Computed values

r²SCAN+D3(BJ) run on 1T-silicon ditelluride (No. 164), As_Te center, 1/36 substitution finished: length of lattice vector a = 3.762 angstrom, length of lattice vector c = 6.745 angstrom, average of the 3 shortest interatomic distances from the doping site = 2.477 angstrom, relative change in volume per atom = -0.813 %
r²SCAN run on Ti6AuAs2 (No. 157), V_As^× center, supercell of 27 atoms finished: density of states within about 0.4 eV of the Fermi energy = 0.939 states/eV per atom
HISS run on Y2ScRh3(010) (No. 65), thickness t = 14.1 Å finished: WF = 3.39 eV
HSE run on PtPd4Cu3 (Pmma), neutral Pt vacancy, 32-atom cell, from the pure elements (remark: doubtful: it includes the strain energy of another functional's geometry) finished: formation enthalpy = 1.45 eV
r²SCAN run on Hf4ZnN3 (No. 194), C_N center (site 2 of 2), 1/18 substitution finished: length of lattice vector a = 3.210 angstrom, length of lattice vector c = 24.34 angstrom, average of the 6 shortest interatomic distances from the doping site = 2.238 angstrom, relative change in volume per atom = 0.364 %
r²SCAN run on Ta3W4N7 (No. 187) finished: length of lattice vector a = 2.895 angstrom, length of lattice vector c = 20.12 angstrom
r²SCAN run on In2Se5 (No. 87), V_Se^× center (4-fold site), supercell of 28 atoms finished: average outward displacement of the defect's nearest neighbors = -0.032 angstrom, displacement d_max of the most displaced host atom = 0.059 angstrom
HSE run on Ti3Nb2CN4 (No. 107), Ti_Nb^× center (next to 1 C and 5 N), supercell of 50 atoms finished: density of states within about 0.4 eV of the Fermi energy = 0.316 states/eV per atom
LDA run on Co3Ni(100) (No. 59), thickness t = 11.9 Å (remark: doubtful: it includes the strain energy of another functional's geometry) finished: surface energy σ = 2.75 J m⁻²
GGA-PBEsol run on Co7CuAg2 (No. 38) finished: total magnetic moment per atom = 1.12 μB/atom
r²SCAN run on MgMnSe2O8 (I-4m2) finished: highest spin moment of any atom = 4.574 Bohr magnetons
HSEsol run on Sc2AgZn (No. 123) finished: density of states within about 0.4 eV of the Fermi energy = 0.526 states/eV per atom
HSE run on Y2ZrAs3 (I4/mmm) (remark: doubtful: it includes the strain energy of another functional's geometry) finished: heat of formation = -1.61 eV/atom
r²SCAN run on B4NP2As (No. 8), Si_B center (next to 3 As and 1 P), 1/16 substitution finished: substitution energy E_sub = 3.12 eV
PBEsol+DMFT run on TaVAl6 (No. 123) finished: largest lasting magnetic moment of any d shell in the paramagnetic regime = 0.148 Bohr magnetons, max. instantaneous d moment = 1.835 Bohr magnetons
optB86b-vdW run on Rb2KTeH (No. 123), As_Te center, 1/8 substitution finished: total spin magnetic moment of the cell = 1 Bohr magnetons
GGA-PBEsol run on TiMoGe4, (110)-oriented slab, film thickness ~8 Å, plane indexed on the ordered lattice finished: WF = 4.26 eV
r²SCAN+D3(BJ) run on TiSn3NbS10 (No. 156), V_Sn^× center (site 1 of 3), supercell of 45 atoms finished: density of states within about 0.4 eV of the Fermi energy = 0.420 states/eV per atom
r²SCAN run on LaInOSe2 (No. 129) finished: atomic volume = 23.0 A^3/atom
GGA-PBEsol run on MgRh4Zn2Ge (No. 123), Ni_Zn center (site 2 of 2), 1/8 substitution finished: density of states within about 0.4 eV of the Fermi energy = 0.462 states/eV per atom, spin polarisation near the Fermi level = -8.44 %, total spin magnetic moment of the cell = 0.856 Bohr magnetons, highest spin moment of any atom = 0.492 Bohr magnetons
LDA run on MgScZn3 (No. 63) finished: density of states within about 0.2 eV of the Fermi energy = 0.570 states/eV per atom
r²SCAN run on VRhSb(110) (No. 216), thickness t = 4.2 Å (remark: doubtful) finished: WF = 4.52 eV
SOGGA11 run on Y3RhSi3 (P-1), Ag substituting for Rh, 1 in 4 finished: density of states within about 0.4 eV of the Fermi energy = 0.572 states/eV per atom
PBEsol+D3 run on SrO4Cl2 (Ccce), sheet, 1 layer finished: cleaving energy = 0.36 J m⁻²
MACE-MPA-0 (machine-learned potential) run on aluminum (Al) (No. 157), Pb_Al center (site 1 of 4), 1/54 substitution finished: substitution energy E_sub = 1.52 eV
r²SCAN run on SrCd6Zn2Ag2 (No. 38) finished: calculated density = 7.711 g/cm^3, average distance from each atom to its closest neighbor = 2.815 angstrom, length of lattice vector a = 4.539 angstrom, length of lattice vector b = 7.713 angstrom, length of lattice vector c = 13.64 angstrom, mean Zn–neighbor distance (8 nearest neighbors) = 2.830 angstrom
GGA-PBEsol run on VMo (No. 221) finished: computed VBM–CBM gap = 0.00 eV
GGA-PBEsol run on ordered CdS0.6Se0.2Te0.2(010) (No. 44), thickness t = 4.3 Å finished: ionization potential (IP) = 5.26 eV
PET-OMAD-S+D3(BJ) (machine-learned potential) run on ordered In0.8Ga0.2As0.6Sb0.4(010) (No. 8), thickness t = 8.7 Å finished: surface energy σ = 0.70 J m⁻²
GGA-PBEsol run on Ta4VC5 (No. 139), N_C center (next to 6 Ta), 1/25 substitution finished: density of states within about 0.4 eV of the Fermi energy = 0.411 states/eV per atom
SevenNet-l3i5+D3(BJ) (machine-learned potential) run on ordered Al0.5In0.375Ga0.125N (No. 8) finished: heat of formation = -0.75 eV/atom
HSE run on ordered Mg0.2Zn0.8Se0.2Te0.1S0.7 (No. 6) finished: computed VBM–CBM gap = 2.05 eV